Simulation summary

| Crystal | Case | Theory | Remark | Result |
|---|---|---|---|---|
| interstitial H near the interface of Al2O3 on As-terminated In0.5Ga0.5As(001) | 1.2 Å into the In0.5Ga0.5As from interface 2, the lower As-terminated (001) face of In0.5Ga0.5As against Al2O3, bonded to 1 As at charge +1, bonded to 1 As at charge -1 | TASK | one site in one model; includes a wider rearrangement of the stack; the same calculation in HSE06 missed its lab check | effective correlation energy U (charge 0) -0.73 eV |
| substitutional nitrogen impurity (N_O) in amorphous In-Ga-Zn-O of composition In:Ga:Zn = 1:1:2 | at an O site originally bonded to Ga at 1.88 Å, Zn at 2.02 Å, Zn at 2.07 Å, Zn at 2.08 Å | HSE06 hybrid DFT | a learned potential made the glass; not checked against measurements, and a related check on crystals missed; a single hole may be bound too weakly; one site in one model; may include the glass's own relaxation; includes a lasting rearrangement of the glass | effective correlation energy U -0.03 eV |
| nitrogen incorporated in place of oxygen in the amorphous InGaZnO4 network | at an O site originally bonded to Ga at 1.86 Å, Zn at 1.97 Å, In at 2.21 Å | HSE06 hybrid DFT | a learned potential made the glass; not checked against measurements, and a related check on crystals missed; a single hole may be bound too weakly; one site in one model | effective correlation energy U -0.53 eV |
| interstitial O2 in amorphous InGaZnO_x (In:Ga:Zn = 1:2:1) | at a site beside a void where it rests at charge 0 as a triplet O2 molecule, with O bonded to no metal, and O bonded to no metal | r2SCAN meta-GGA | a learned potential made the glass; not checked against measurements, and a related check on crystals missed; one site in one model | effective correlation energy U 0.26 eV |
| regular C-C bond near the interface of SiO2 with the (0001) and (000-1) faces of 4H-SiC (model 4) | 1.1 Å into the 4H-SiC from interface 1, the Si face, (0001), of 4H-SiC against SiO2, at a site bonded to 1 C + 3 Si | HISS | one site in one model; the same calculation in HSE06 missed its lab check | effective correlation energy U (charge -1) -0.48 eV |
| substitutional nitrogen impurity (N_O) in amorphous In-Ga-Zn-O of composition In:Ga:Zn = 4:2:3 | at an O site originally bonded to Ga at 1.83 Å, Zn at 2.03 Å, In at 2.18 Å | HSE06 hybrid DFT | a learned potential made the glass; not checked against measurements, and a related check on crystals missed; a single hole may be bound too weakly; one site in one model | effective correlation energy U 0.30 eV |
| SiO2 on (001) silicon (model 3) | Si dangling bond (backed by three Si, a model of the Pb1 centre) near the interface, 1.1 Å into the Si from interface 1 | TASK | one site in one model; the same calculation in HSE06 failed its lab check | effective correlation energy U (charge 0) 1.09 eV |
| oxygen vacancy near the a-Al2O3/a-SiO2 interface | 1.2 Å into the amorphous Al2O3 from interface 2, at a site bonded to 2 Al | r2SCAN meta-GGA | one site in one model; includes a wider rearrangement of the stack; not converged with the cell's size; a lower structure may be missing; the same calculation in HSE06 missed its lab check | effective correlation energy U (charge +1) -0.58 eV |
| N on O's site in amorphous In-Ga oxide (In:Ga = 1:1) | mean over 3 sites with 2 In + 1 Ga around the replaced O | HSE06 hybrid DFT | a learned potential made the glass; not checked against measurements, and a related check on crystals missed; a single hole may be bound too weakly | effective correlation energy U 0.47 eV |
| interstitial O2 in amorphous InGaZnO_x (In:Ga:Zn = 2:3:1) | at a site beside a void where it rests at charge 0 as a triplet O2 molecule, with O bonded to no metal, and O bonded to no metal | DD-PBE0 | a learned potential made the glass; not checked against measurements, and a related check on crystals missed; one site in one model | effective correlation energy U 0.01 eV |
| N on O's site in amorphous In2O3 | at an O site originally bonded to In at 2.09 Å, In at 2.10 Å, In at 2.17 Å | HISS | a learned potential made the glass; not checked against measurements, and a related check on crystals missed; a single hole may be bound too weakly; one site in one model | effective correlation energy U 1.90 eV |
| substitutional nitrogen impurity (N_O) in amorphous In-Ga-Zn-O of composition In:Ga:Zn = 1:3:2 | at an O site originally bonded to Ga at 1.82 Å, Ga at 1.88 Å, Zn at 1.94 Å | r2SCAN meta-GGA | a learned potential made the glass; not checked against measurements, and a related check on crystals missed; a single hole may be bound too weakly; one site in one model | effective correlation energy U 0.44 eV |
| Ga dangling bond back-bonded to three N atoms near the interface of SiO2 on the polar faces of Al0.25Ga0.75N | 0.5 Å into the Al0.25Ga0.75N from interface 1, the metal face, (0001), of Al0.25Ga0.75N against SiO2 | r2SCAN meta-GGA | one site in one model; the same calculation in HSE06 failed its lab check on Si and SiC | effective correlation energy U (charge 0) 0.59 eV |
| oxygen vacancy near the Al2O3/GaN(0001) interface | 2.9 Å into the amorphous Al2O3 from interface 2, the N face, (000-1), of GaN against Al2O3, at a site bonded to 3 Al | TASK | one site in one model; includes a wider rearrangement of the stack; a lower structure may be missing; the same calculation in HSE06 missed its lab check | effective correlation energy U (charge +1) -0.39 eV |
| O interstitial near the amorphous HfO2/amorphous In3GaZn2O8 interface | 5.8 Å into the amorphous In3GaZn2O8 from interface 2, bonded to 1 O at charge +2, bonded to 1 Ga + 2 In + 1 Zn at charge -2 | HISS | one site in one model; the defect moves or rebonds away from this site; not converged with the cell's size; the same calculation in HSE06 missed its lab check | effective correlation energy U (charge 0) 1.29 eV; effective correlation energy U (charge -1) -0.69 eV |
| O dangling bond (backed by two Hf) near the interface of amorphous HfO2 on monolayer WS2 | 1.2 Å into the amorphous HfO2 from interface 1 | HISS | one site in one model; the same calculation in HSE06 missed its lab check | effective correlation energy U (charge 0) -0.41 eV |
| interstitial O in amorphous In-Zn oxide (In:Zn = 1:3) | at a site where it rests at charge 0 as a peroxide ion, with O bonded to Zn at 1.94 Å, In at 2.17 Å, and O bonded to Zn at 1.98 Å, In at 2.24 Å, In at 2.63 Å | DD-PBE0 | a learned potential made the glass; not checked against measurements, and a related check on crystals missed; a single hole may be bound too weakly; one site in one model; includes a lasting rearrangement of the glass | effective correlation energy U -0.88 eV |
| substitutional nitrogen impurity (N_O) in amorphous In-Ga-Zn-O of composition In:Ga:Zn = 5:1:6 | at an O site originally bonded to Zn at 1.99 Å, In at 2.05 Å, Zn at 2.12 Å, In at 2.31 Å | DD-PBE0 | a learned potential made the glass; not checked against measurements, and a related check on crystals missed; a single hole may be bound too weakly; one site in one model | effective correlation energy U 1.28 eV |
| O vacancy defect near the interface of an amorphous Al2O3 film with a β-Ga2O3(-201) substrate | 2.6 Å into the amorphous Al2O3 from interface 2, at a site bonded to 3 Al | TASK | one site in one model; includes a wider rearrangement of the stack; not converged with the cell's size; a lower structure may be missing; the same calculation in HSE06 missed its lab check | effective correlation energy U (charge +1) -0.39 eV |
| (O2)_i in a-InGaO (In:Ga = 2:1) | at a site beside a void where it rests at charge 0 as a triplet O2 molecule, with O bonded to no metal, and O bonded to no metal | HISS | a learned potential made the glass; not checked against measurements, and a related check on crystals missed; one site in one model | effective correlation energy U 0.88 eV |
| +2 charge state of the peroxide created when holes self-trap in amorphous 4:1:1 In-Ga-Zn oxide | on atoms within a few Å of an O site at the top of the valence band, originally bonded to Zn at 1.91 Å, Zn at 1.91 Å, In at 2.12 Å | HSE06 (relaxed in HSE06) | a learned potential made the glass; not checked against measurements, and a related check on crystals missed; one site in one model | effective correlation energy U -0.54 eV |
| self-trapped holes (a peroxide at charge +2) in amorphous Ga-Zn oxide (Ga:Zn = 1:1) | on atoms within a few Å of an O site at the top of the valence band, originally bonded to Zn at 1.89 Å, Zn at 1.90 Å, Zn at 1.91 Å | HSE06 (relaxed in HSE06) | a learned potential made the glass; not checked against measurements, and a related check on crystals missed; one site in one model; a lower form of another sort isn't counted | effective correlation energy U -0.12 eV |
| H interstitial near the amorphous ZrO2/amorphous SiO2 interface | 4.6 Å into the amorphous ZrO2 from interface 1, bonded to 1 O at charge +1, bonded to 3 Zr at charge -1 | HISS | one site in one model; the H stays a proton, with its electrons on the stack's own atoms; its depth differs with its charge; the same calculation in HSE06 missed its lab check | effective correlation energy U (charge 0) -2.87 eV |
| self-trapped holes (a peroxide at charge +2) in amorphous In-Ga-Zn oxide (In:Ga:Zn = 3:1:2) | on atoms within a few Å of an O site at the top of the valence band, originally bonded to Ga at 1.86 Å, Zn at 1.98 Å, Zn at 2.16 Å, In at 2.21 Å | HSE06 (relaxed in HSE06) | a learned potential made the glass; not checked against measurements, and a related check on crystals missed; one site in one model | effective correlation energy U -0.37 eV |
| O interstitial near the amorphous SiO2/amorphous InGaZnO4 interface | 0.4 Å into the amorphous InGaZnO4 from interface 2, bonded to 1 O + 1 Si at charge +1, bonded to 1 Si + 1 Zn at charge -2 | TASK | one site in one model; the defect moves or rebonds away from this site; the same calculation in HSE06 missed its lab check | effective correlation energy U (charge 0) 0.77 eV |
| near-interfacial oxygen vacancy in the Si4O5N2/Si(001) system | 2.7 Å into the amorphous Si4O5N2 from interface 2, at a site bonded to 2 Si | HSE06 hybrid DFT | one site in one model; a lower state of another sort isn't counted; this method missed its lab check | effective correlation energy U (charge +1) -0.24 eV |
| (O2)_i in a-GaZnO (Ga:Zn = 2:1) | at a site beside a void where it rests at charge 0 as a triplet O2 molecule, with O bonded to Zn at 2.44 Å, and O bonded to no metal | HSE06 hybrid DFT | a learned potential made the glass; not checked against measurements, and a related check on crystals missed; one site in one model | effective correlation energy U 0.22 eV |
| N dopant at the O site of amorphous Ga-Zn-O with cation ratio Ga:Zn = 5:1 | at an O site originally bonded to Ga at 1.83 Å, Ga at 1.84 Å, Ga at 1.92 Å | HSE06 (relaxed in HSE06) | a learned potential made the glass; not checked against measurements, and a related check on crystals missed; one site in one model | effective correlation energy U -0.04 eV |
| substitutional nitrogen impurity (N_O) in amorphous In-Ga-Zn-O of composition In:Ga:Zn = 3:2:1 | at an O site originally bonded to Ga at 1.88 Å, Ga at 1.89 Å, In at 2.25 Å, In at 2.29 Å | r2SCAN meta-GGA | a learned potential made the glass; not checked against measurements, and a related check on crystals missed; a single hole may be bound too weakly; one site in one model | effective correlation energy U -0.01 eV |
| O interstitial near the amorphous Al2O3/amorphous InGa3Zn2O8 interface | 0.9 Å into the amorphous InGa3Zn2O8 from interface 2, bonded to 1 Al + 1 In + 1 O at charge +2, bonded to 1 Ga + 1 In + 1 Zn at charge -2 | r2SCAN meta-GGA | one site in one model; includes a wider rearrangement of the stack; the defect moves or rebonds away from this site; not converged with the cell's size; its depth differs with its charge; the same calculation in HSE06 missed its lab check | effective correlation energy U (charge 0) 0.81 eV; effective correlation energy U (charge -1) -0.25 eV |
| an O vacancy near the interface of Hf0.5Zr0.5O2/SiO2 on Si(001) | 3.7 Å into the amorphous Hf0.5Zr0.5O2 from interface 3, the second interface of SiO2 with Hf0.5Zr0.5O2, at a site bonded to 2 Hf + 1 Zr | HISS | one site in one model; not converged with the cell's size; a lower structure may be missing; the same calculation in HSE06 missed its lab check | effective correlation energy U (charge +1) -0.16 eV |
| N vacancy near the interface of a SiO2 layer on top of Si3N4 | 1.1 Å into the amorphous Si3N4 from interface 2, at a site bonded to 3 Si | HISS | one site in one model; the defect moves or rebonds away from this site; the same calculation in HSE06 missed its lab check | effective correlation energy U (charge 0) 0.54 eV |